Simulation summary

[TASK] Ti_Si defect near the polar-face SiO₂/4H-SiC interface, 1.3 Å into the 4H-SiC from interface 2, the C face, (000-1), of 4H-SiC against SiO2, at a site bonded to 4 C (remark: one site in one model; shallow levels aren't counted; includes a wider rearrangement of the stack; its depth differs with its charge): stable charge with the Fermi level at the VBM of 4H-SiC = 0.00 e, stable charge with the Fermi level at the CBM of 4H-SiC = -2 e